Computed values

| formula | space group | system | functional | remark | result |
|---|---|---|---|---|---|
| ZrSiP$_2$ | P1 | As$_\text{P}$ (next to 1 Si), substituted fraction x = 1/14 | r²SCAN | - | density of states N(E) averaged over approximately E$_F$ ± 0.4 eV 0.076 states/eV per atom |
| Ti$_5$RhPd$_4$ | P4/mmm | - | HSE | doubtful: it includes the strain energy of another functional's geometry | E$_f$ -0.6 eV atom⁻¹ |
| Ti$_{10}$VSb$_5$ | C2 | Vac$_\text{Ti}^{×}$ (15-fold site), 32-site supercell | LDA | - | density of states N(E) averaged over approximately E$_F$ ± 0.4 eV 1.107 states/eV per atom |
| Ta$_5$Fe | P4/mmm | (110) surface plane, 9.0 Å thin film | vdW-DF-cx | doubtful: it includes the strain energy of another functional's geometry | surface energy γ 3.0 J/m^2 |
| W$_7$MoN$_8$ | P2 | Mo$_\text{W}^{×}$ (site 3 of 4), 32-atom supercell, elemental reference states | r2SCAN+SOC | doubtful: it includes the strain energy of another functional's geometry | energy of formation -0.6 eV |
| AsTe$_2$ | C2/m | Br$_\text{Te}$ (3-fold site), substituted fraction x = 1/24 | HSE | doubtful: the cells may differ in a second way, such as a distortion that only some of them made, so their differences needn't come from the stated change | substitutional energy -1.3 eV |
| ZrIrPtZn | I-4m2 | - | r²SCAN | - | E$_f$ -0.9 eV atom⁻¹ |
| RhPt$_5$Pd$_4$ | P4/mmm | (110) surface plane, 7.8 Å thin film | HSE | doubtful: it includes the strain energy of another functional's geometry | surface energy γ 1.9 J/m^2 |
| VB | Pnma | (001) surface plane, 4.3 Å thin film | HSE | doubtful: it includes the strain energy of another functional's geometry | surface energy γ 4.4 J/m^2 |
| BaAgSi | P2$_1$3 | Sr$_\text{Ba}$, substituted fraction x = 1/8 | GGA-PBEsol | - | density of states N(E) averaged over approximately E$_F$ ± 0.4 eV 0.506 states/eV per atom |
| Sn2GeC | C2/m | - | GGA-PBEsol | - | average volume per atom 22 Å³/atom |
| W$_5$MoIr$_5$Cu | Pm | Ta$_\text{W}$ (site 5 of 5), substituted fraction x = 1/10 | LDA | - | density of states N(E) averaged over approximately E$_F$ ± 0.4 eV 0.615 states/eV per atom |